Calculated properties

Within HSE06+SOC, the interface of MgS1−xTex (x = 0.75) with ZnxCd1−xTe (x = 0.0625) grown on MgS0.25Te0.75(001) is found to have a ΔEc (Zn0.0625Cd0.9375Te relative to MgS0.25Te0.75) of -0.689 eV, a ΔEv (MgS0.25Te0.75 relative to Zn0.0625Cd0.9375Te) of -0.872 eV, a computed Eg(MgS0.25Te0.75) of 2.80 eV and a computed Eg(Zn0.0625Cd0.9375Te) of 1.24 eV.
In0.3125Ga0.6875Sb/In0.125Al0.875As0.0625Sb0.9375 on In0.25Ga0.75Sb(001) was studied in HSE06+SOC, where its ΔEc (In0.125Al0.875As0.0625Sb0.9375 relative to In0.3125Ga0.6875Sb) equals 0.685 eV, its ΔEv (In0.3125Ga0.6875Sb relative to In0.125Al0.875As0.0625Sb0.9375) equals 0.426 eV, its computed Eg(In0.3125Ga0.6875Sb) equals 0.297 eV and its computed Eg(In0.125Al0.875As0.0625Sb0.9375) equals 1.41 eV.
Si/Si0.3125Ge0.6875 on Si(001) was studied in HSE06+SOC, where its ΔEc (Si0.3125Ge0.6875 relative to Si) equals 0.244 eV, its ΔEv (Si relative to Si0.3125Ge0.6875) equals -0.716 eV, its computed Eg(Si) equals 1.12 eV and its computed Eg(Si0.3125Ge0.6875) equals 0.651 eV.
Experimentally, the interface of InP with GaAs has a conduction band offset of 0.43 eV (in size). the interface of gallium arsenide with indium phosphide grown on In0.6875Al0.3125P(110) was studied in HSE06+SOC, where its ΔEc (InP relative to GaAs) equals 0.107 eV, its ΔEv (GaAs relative to InP) equals 0.349 eV, its computed Eg(GaAs) equals 0.973 eV and its computed Eg(InP) equals 1.43 eV.
Within a dielectric-dependent hybrid+SOC, AgNbO3/PbSnO3 on KTa0.5Nb0.5O3(001) (remark: this method failed a lab check: barrier for electrons) is found to have a ΔEc (PbSnO3 relative to AgNbO3) of 0.619 eV.
the interface of β-Al1.5In0.25Ga0.25O3 with β-(AlxGa1−x)2O3 (x = 0.25) grown on β-Al0.5Ga1.5O3(001) was studied in a dielectric-dependent hybrid+SOC, where its ΔEc (β-Al0.5Ga1.5O3 relative to β-Al1.5In0.25Ga0.25O3) equals -0.471 eV, its computed Eg(β-Al1.5In0.25Ga0.25O3) equals 6.31 eV and its computed Eg(β-Al0.5Ga1.5O3) equals 5.55 eV.
the interface of KTaxNb1−xO3 (x = 0.75) with silver niobate grown on AgNbO3(001) was studied in a dielectric-dependent hybrid+SOC (remark: this method failed a lab check: barrier for electrons), where its ΔEc (AgNbO3 relative to KTa0.75Nb0.25O3) equals -0.344 eV.
Within HSE06+SOC, the interface of InxGa1−xN (x = 0.25) with AlxGa1−xN (x = 0.375) grown on ZnO(0001) is found to have a ΔEc (Al0.375Ga0.625N relative to In0.25Ga0.75N) of 0.992 eV, a computed Eg(In0.25Ga0.75N) of 2.29 eV and a computed Eg(Al0.375Ga0.625N) of 3.63 eV.